When AuBr (space group Cmcm) (no spin) is calculated with r2SCAN+rVV10, the density is 8.35 g/cm³ and the cohesive energy is 2.68 eV/atom. When AuBr (phase not stated) is measured, the cohesive energy is 494 kJ/mol (heats of formation). When AuBr (tetragonal) is measured, the density is 8.2 g/cm³ (298 K).

When CoScVS4 (space group Imma) is calculated with r2SCAN+rVV10, the density is 3.59 g/cm³, the energy above competing phases is 58 meV/atom, the cohesive energy is 5.12 eV/atom and the states at Fermi level is 0.06 per eV per atom.

We ran DFT-r2SCAN on IrNiBaKO₆ (space group C2/m) and found that its density is 6.48 g/cm³, its energy above competing phases is 38 meV/atom and its cohesive energy is 4.73 eV/atom.

When Bi₂PdMg (space group Pmn2₁) is calculated with r2SCAN+rVV10, the density is 9.04 g/cm³, the energy above competing phases is 24 meV/atom, the cohesive energy is 3.18 eV/atom and the states at Fermi level is 0.36 per eV per atom.

When AlRu₃Sb₄ (space group R3̄m) is calculated with r2SCAN+rVV10, the density is 8.82 g/cm³, the energy above competing phases is 263 meV/atom, the cohesive energy is 4.51 eV/atom and the states at Fermi level is 0.41 per eV per atom.

We ran DFT-r2SCAN on SnSr₃OSe₄ (space group Pnma) and found that its density is 4.75 g/cm³, its energy above competing phases is 148 meV/atom and its cohesive energy is 4.22 eV/atom.

When SnInFe₆ (space group P6̄m2) is calculated with DFT-r2SCAN, the density is 8.37 g/cm³, the energy above competing phases is 74 meV/atom, the cohesive energy is 4.13 eV/atom and the states at Fermi level is 0.42 per eV per atom.

We ran r2SCAN+rVV10 on Sn₃SbAs (space group R3̄m) (no spin) and found that its density is 6.80 g/cm³, its cohesive energy is 3.27 eV/atom and its states at Fermi level is 0.29 per eV per atom.